Computed values

In<sub>2</sub>Zn<sub>4</sub>O<sub>7</sub> in P6<sub>3</sub>/mmc, #194 / r²SCAN+rVV10 / magnetic moment 0.0 μB/atom